a-SiO2 (4.1 OH/nm²), reaction O-H* + Ru(EtCp)2 → O-Ru(EtCp)* + EtCpH (Ru(EtCp)2 = bis(ethylcyclopentadienyl)ruthenium) at a full inhibitor layer of butanoic acid (bound by nPrCOOH + OH* → C4H7O2* + H2O; 3.4 per nm²), less one molecule per cell,, simulation cell cross-section 1.45 nm² | r²SCAN+rVV10 (remark: an unconfirmed saddle; one patch of a glass that a learned potential made; the slab has a lower form) | Bader charge of the reacting O atom at the transition state: -1.44 e | Bader charge of the reacting H atom at the transition state: 0.44 e | Bader charge of the reacting Ru atom at the transition state: 0.79 e | Bader charge of the reacting C atom at the transition state: -0.19 e